Calculated properties

r²SCAN+rVV10 gives restructured low-cristobalite SiO2(101) carrying NH2, after uptake of 0.6 HCl nm⁻² (lateral cell area of 1.63 nm²) (remark: from a provisional projection; the surface is metastable, as it has a lower form) a mean H-N ICOHP for added H bonded to 1 N of -8.55 eV and an ICOBI_avg (H–N) for added H with 1 H–N bonds of 0.85. ωB97M-V//ωB97X-D3(BJ) predicts that the reactant complex of the gas-phase abstraction Cu(P(CH3)3)Cp + OH → Cu(P(CH2)(CH3)2)Cp + H2O (in the doublet electronic state) (remark: not checked against measurements) has a ΔH_298 with respect to the isolated reactants of -164.6 kJ mol⁻¹. RPBE//r²SCAN+rVV10 gives the reaction O-Co(C5H5)* + H2O → O-Co(OH)* + CpH (co-reactant's ligand exchange; following O-H* + CoCp2 → O-Co(C5H5)* + CpH; the grafted Co is bonded to one O and two OH of the surface) on hydroxyl-terminated α-Al2O3(0001), 15.3 bridging OH per nm² (1.37 nm² slab cell) (remark: r2SCAN+rVV10 missed its lab check on barriers; a higher saddle may lie on the way; the reference surface isn't in its lowest form; the reference surface relaxed to a lower form; the surface rearranged as it relaxed) a ΔE‡ (from the adsorbed state) of 1.21 eV, an apparent barrier referenced to separated reactants of 0.97 eV, a reverse activation energy from the adsorbed products of 0.36 eV and an overall reaction barrier, maximum energy rise from any state to a subsequent state, including product desorption of 1.21 eV. DFT-r2SCAN predicts that Os replacing Ni in Al3 Ni2 (P-3m1) (remark: not checked against measurements) has a defect formation energy of dissolved Os, chemical potentials fixed by bulk Os and bulk Ni of 0.97 eV. r²SCAN+rVV10 gives the short-circuited W(110)/Pca2_1-ZrO2(001)/W(110) heterostructure (8 cation planes thick, bcc W strained to fit the film, abrupt single-domain model, polarization counted from cubic fluorite, with 1/2 O added for each outermost cation at its top interface, polarized away from the top interface, at the interface that the polarization points away from) (remark: not checked against measurements) a d_int (last cation plane of the film to first plane of the electrode) of 2.98 Å, a buckling of the first electrode layer of 0.26 Å, an areal charge density σ of the nearer electrode half from Bader analysis of 6.68 e/nm², a mean Bader charge on the outermost oxygen atoms of the film of -1.23 e and a greatest out-of-plane protrusion of the film's O atoms past its interfacial cation layer of 1.79 Å. DFT-HSE06 predicts that Ti on Mg's site in MgO (Fm-3m) (net spin 0 μB at charge +2 and 1 μB at charge +1) has a mass-weighted structural difference ΔQ = (Σ mi ΔR_i²)^½ between charge states +2 and +1 of 1.14 amu^½ Å and a maximum displacement of any atom between the q = +2 and q = +1 geometries of 0.12 Å. DFT-r2SCAN gives In replacing Cd paired with a H interstitial in Cd1 Te1 (charge 0, C3v symmetry, atom: the defect's H, with 1 In as neighbours) a highest single-atom vibrational wavenumber with all other atoms frozen of 1598 cm⁻¹, an Einstein-oscillator wavenumber ν̃_E for one atom vibrating along its second-stiffest axis in an otherwise rigid lattice of 560 cm⁻¹ and an Einstein-oscillator wavenumber ν̃_E for one atom vibrating along its axis of smallest force constant in an otherwise rigid lattice of 558 cm⁻¹. DFT-HSE06 gives Ta replacing Hf paired with Y replacing Hf in ordered Hf0.5Zr0.5O2 (Pc) (chemically ordered alloy, most stable configuration at every charge state) (remark: its two charges lie on unlike sites or axes; not checked against measurements) a charge-state transition level (1-/0) referenced to the VBM of 4.86 eV, a pressure coefficient of ε(0/-1) − EV of 11 meV/GPa and a pressure derivative of the (0/-1) level depth below the conduction-band minimum of 0 meV/GPa. r²SCAN+rVV10 gives the band of the O-H stretch of hydrogen-bonded OH bonded to two Hf (the higher in wavenumber of 2 such; one mode per cell) at the reacting site after the step N-H* + MoO2Cl2 → N-MoO2Cl* + HCl on aminated monoclinic-phase HfO2(001) surface with 3.8 nm⁻² bridging NH2 plus 3.8 nm⁻² bridging OH (lateral cell size 1.1 nm²) (remark: such values missed their lab check in r2SCAN+rVV10; the product may have lower forms) a vibrational frequency in the harmonic approximation of 2965 cm⁻¹ and a harmonic vibrational frequency upon H-to-D isotopic substitution of 2164 cm⁻¹. r²SCAN on r²SCAN+rVV10 geometries predicts that Zn-doped γ-InSe (space group R3m), 6.25% Zn on the In sublattice, 1.1×10²¹ cm⁻³ (layered bulk, q = 0 dopants in a periodic supercell, site adjacent to 3 Se and 1 In on the −z side of its layer, cell fixed at the host r2SCAN+rVV10 lattice, dopant site 3m, spin-orbit coupling not included) (remark: not checked against measurements; another form is close in energy, and other methods may prefer it) has an E_VBM − EF of 0.350 eV and a conduction band edge energy measured from the Fermi level of 1.077 eV. optB88-vdW//rev-vdW-DF2 gives the reaction AlH3(N(CH3)3)* → AlH2(N(CH3)3)* + H* on Al-terminated γ-TiAl(110) precovered with 7.3 Br per nm² (1.37 nm² cell) (remark: the same calculation in rev-vdW-DF2 missed its lab check on clean surfaces' barriers; the layer has a lower arrangement that the search missed; the surface itself rearranges; counts from the reactant's rearranged layer; the top may be too high, as its layer is in a higher form than the reactant's; may include a further rebuilding of the surface; any barrier to entering the layer is left out) a TS energy vs. gas-phase reactant of -1.70 eV. ωB97M-V//r²SCAN+rVV10 predicts that the reaction Ga(dmae)2* + F* + Hdmae(g) → Ga(dmae)3* + HF(g) (dmae = 2-dimethylaminoethoxide) at a top Ga atom (originally bonded to 3 F and 2 O) on fluorinated β-Ga2O3(010), θ(F) = 11.6 nm⁻² (lateral cell area of 1.37 nm²) (remark: not checked against measurements; a state may be metastable; crowded by its periodic images; the surface is metastable, as it has a lower form) has a reaction energy of ligand uptake of -0.47 eV. DFT-r2SCAN predicts that Al diffusion along the coincidence interface of Cu(111) with bcc Ta(110) (domain matching at 14:10 surface unit cells, 10.2° twist, Ta carrying strains of 3.1% and -2.7%) (remark: this method missed its lab check; an idealized interface) has a segregation energy, E_seg, with respect to the most stable bulk site in Cu (negative for attraction) of -0.10 eV. r²SCAN+rVV10 on rev-vdW-DF2 geometries predicts that an ordered monolayer of the phosphonic acid C6H6F9O3P (R-PO(OH)2 → RPO3H* + H*, R = 1H,1H,2H,2H-perfluorohexyl, H* on a surface anion) on uncovered (10-10) surface of hexagonal wurtzite-type ZnO (2.39 molecules/nm², 2 per cell) (remark: this kind of calculation missed its lab check; such changes were mostly too negative) has a work function shift relative to the uncoated surface, from the vacuum potential step in the absence of band bending of 0.98 eV. r²SCAN on HSE06 geometries predicts that N replacing P paired with a H interstitial in Ga1 P1 (S = 1/2 center, net charge 0, symmetry ~C3v) has a total spin population on the Ga atoms of 0.46 electrons, a total spin population on the H atoms of 0.20 electrons, a total spin population on the N atoms of 0.09 electrons and a total spin population on the P atoms of 0.26 electrons. DFT-r2SCAN predicts that a single TaOBr2 sheet adopting the NbOI2 crystal structure (initialized with a polar distortion and relaxed) (remark: not checked against measurements; it has no polar well) has a vacuum-aligned VBM (upper-side vacuum) of -5.662 eV and an E_CBM w.r.t. the vacuum above the top surface of -4.476 eV. PBEsol on r²SCAN+rVV10 geometries predicts that a free-standing (10-10) film of hexagonal La2O3, space group P-3m1, 4 cation layers thick (2×1 slab supercell, top and bottom each binding 2 H2O per 48 Å² cell, (hkl) in the 3.9 × 3.9 × 6.1 Å setting) (remark: not checked against measurements) has a film energy relative to the bulk hexagonal (P-3m1) phase and free H2O molecules at 0 K of 8.5 meV per cation. rev-vdW-DF2 predicts that the elementary step H2O2* + * → OOH* + H* on Ni(111) (remark: this method missed its lab check; only an estimate, as no saddle converged; a reactant or product has no intact minimum; further bonds break past the saddle) has a reaction barrier measured from the adsorbed reactant of 0.48 eV and a TS energy vs. gas-phase reactant of -0.08 eV. harmonic transition-state theory on optB88-vdW//rev-vdW-DF2 gives the reaction Si3H8* → SiH3SiH2* + SiH3* on Si-terminated TaSi2(10-12) precovered with 15.7 F per nm² (1.53 nm² cell) (remark: the same calculation in rev-vdW-DF2 missed its lab check on clean surfaces' barriers; the layer has a lower arrangement that the search missed; the surface itself rearranges; counts from the reactant's rearranged layer; the search may have missed a lower arrangement of the layer; may include a further rebuilding of the surface; no saddle, and the path may rise further) a log10 of the probability of reaction per impinging gas molecule at 300 °C, provided the layer does not block it of -20.0. HSE06+D3(BJ)//r²SCAN+rVV10 predicts that a 6-atom Sn cluster on the bare, p(2×2)-reconstructed Ge(100) surface with buckled dimers (before reaction with the surface) (remark: the same calculation in r2SCAN+rVV10 missed its lab check; may include a change of the surface itself; a larger cell may hold a lower, longer shape; rests on an intact structure that is metastable against reacting with the surface; the flat form isn't level) has a relative energy of the upright or heaped isomer with respect to the flat-lying isomer of 0.37 eV. harmonic transition-state theory on optB88-vdW//rev-vdW-DF2 predicts that the reaction Ni(CH2CHCH2)2* → Ni(CH2CHCH2)* + CH2CHCH2* on Ni/Si-terminated NiSi(111) precovered with 5.2 Cl per nm² (1.16 nm² cell) (remark: the same calculation in rev-vdW-DF2 missed its lab check on clean surfaces' barriers; the layer rearranges into a higher form than its reference, and a lower one may exist; the search may have missed a lower arrangement of the layer; may be too fast, as any rise to the separated fragments isn't counted) has a base-10 logarithm of the forward reaction rate constant in s⁻¹ at 200 °C of 12.1, a base-10 logarithm of the forward reaction rate constant in s⁻¹ at 300 °C of 12.3, a base-10 logarithm of the forward reaction rate constant in s⁻¹ at 400 °C of 12.4 and a log10 of the probability of reaction per impinging gas molecule at 300 °C, provided the layer does not block it of 0.0. RPBE//rev-vdW-DF2 predicts that AlBrCl2 on Al-terminated D0₂₃-ZrAl3(110) (remark: the same calculation in rev-vdW-DF2 missed its lab check) has a chemisorption or physisorption energy (negative if bound) of -1.40 eV and a formation energy (reference phases: Al(s), HBr(g), HCl(g), H2(g)) of -4.29 eV. HISS + one-dimensional multiphonon theory with HSE06 coupling predicts that Cu replacing Si in zinc-blende Si0.5Ge0.5 (F-43m) (ordered alloy, total magnetic moment 1 μB for q = 0 and 0 μB for q = -1) (remark: the spin is unsure; a lower electronic state was found; the carrier changes its orbital on the way; from an extrapolated curve; other routes probably dominate; such values missed their lab check badly, and real capture can be far faster) has a direct MPE hole capture cross section at 300 K (initial charge -1) of 4e-17 cm². r²SCAN+rVV10 gives the P21/c monoclinic phase of HfO2 with Mg dopants on 6.25% of cation sites and Nb co-dopants on 12.5% (cell and ions relaxed to zero stress, single Hf26Nb4Mg2O64 SQS cell) (remark: not checked against measurements) an energy referenced to the polar Pca21 structure of -57.7 meV per formula unit. PBEsol at r²SCAN's lattice gives Se replacing As paired with a H interstitial in As1 Ga1 (charge 0, C3v symmetry, local vibrational mode: the highest of 2, mainly a stretch of Ga-H) a harmonic mode frequency ω (64-site supercell, Brillouin zone sampled at one point) of 1597 cm⁻¹. r²SCAN+rVV10 gives the reaction O-WCl4* + H2O → O-WCl3(OH)* + HCl (co-reactant's ligand exchange; following O-H* + WCl5 → O-WCl4* + HCl; the grafted W is bonded to one O and one OH of the surface) on amorphous InGaZnO4 with an areal OH density of 6.9 groups/nm² (1.16 nm² slab cell) (remark: one patch of a glass that a learned potential made; the reference surface relaxed to a lower form; the starting fragment isn't quite the equation's) a zero-point vibrational energy (ZPVE) correction to the barrier height, measured from the adsorbed state of -0.09 eV, a zero-point vibrational contribution to the energy of the activated complex, relative to the separated reactants of 0.05 eV and a zero-point vibrational energy (ZPVE) correction to the adsorption energy of the reactant before it reacts of 0.14 eV. PW6B95-D3(BJ)//ωB97X-D3(BJ) predicts that the protolytic ligand substitution of RhCl(CO)2(g) with CH3C(O)OH(g) that produces Rh(CH3C(O)O)(CO)2(g) and releases HCl(g) (remark: the same calculation in ωB97M-V missed its lab check on activation energies) has an activation enthalpy at 298 K relative to the separated reactants on the singlet surface of -21.0 kJ mol⁻¹. DD-PBE0 predicts that substitutional Cl at the O site in a-InGaZnO with In:Ga:Zn = 4:1:1 (original O-site coordination: 1 Zn + 3 In at 2.02, 2.16, 2.16 and 2.39 Å, respectively) (remark: a learned potential made the glass; not checked against measurements; one site in one model) has a Fermi level, counted upwards from the conduction band minimum, at which the ion takes two electrons and parts into a neutral O vacancy and a distant ion (charge +1) of 0.38 eV. collision-limit rate theory on r²SCAN-D4//ωB97X-D3(BJ) gives the gas-phase protolysis Ni(tmeda)Cl2 + H2O2 → Ni(tmeda)(OOH)Cl + HCl (tmeda: tetramethylethylenediamine) (remark: the same calculation in ωB97M-V missed its lab check on rates; no saddle was found, and the real rate may be far lower) a log10 rate constant (upper bound, cm3 molecule-1 s-1, 100 °C, high-P limit) of -19.1, a log10 rate constant (upper bound, cm3 molecule-1 s-1, 200 °C, high-P limit) of -17.2, a log10 rate constant (upper bound, cm3 molecule-1 s-1, 300 °C, high-P limit) of -15.9 and a log10 rate constant (upper bound, cm3 molecule-1 s-1, 400 °C, high-P limit) of -15.0. DFT-r2SCAN gives an O atom (bonded to 3 In and 1 Ga; 2.43 Å from the defect) at an O vacancy holding one H (charge -1; as H on metal; the missing O was bonded to 2 In and 1 Ga; nearest metals Ga at 1.9 Å, In at 2.2 Å, In at 2.3 Å, In at 3.0 Å and In at 3.6 Å) in amorphous In-Ga oxide (In:Ga = 2:1) (remark: not checked against measurements; a learned potential made the glass; it may ionize in a larger cell; metals trap two of the electrons, and in HSE06 such forms are almost never as stable as charge +1; includes a lasting rearrangement of the glass; without the cell's charged background, about 0.2 eV higher per unit of positive charge; with the core hole its sign may differ) an O 1s BE shift (initial state only) vs. mean O BE of the defect-free film of 0.23 eV and an O 1s BE shift (initial state only, same atom, defective minus pristine) of 0.23 eV. PBEsol ΔSCF on r²SCAN+rVV10 geometries gives an O atom (bonded to Mo; accepting an H bond from N; one of 2 alike) of intact adsorbed MoO2Cl2 on AlN(10-10) surface with every topmost Al capped by one NH2 and every topmost N by one H (surface concentration Γ = 1.08 nm⁻²) (remark: its lab check passed, but had no case like this; less sure, as electrons probably drifted into a level that the hole pulls down) an O 1s binding energy (referenced to the vacuum level of the adsorbate-free surface, calibrated to one measured line) of 534.77 eV. DFT-HSE06 gives Mo replacing Ge in rutile GeO2 (P42/mnm) (charge +1, spin 1/2, about D2h symmetry, nucleus: O with 3 Ge at 1.88 to 1.92 Å, 3.45 Å from the atom with the most spin, mean of 4 alike) a p contribution to the site's PAW-sphere spin magnetisation of 0.004 electrons.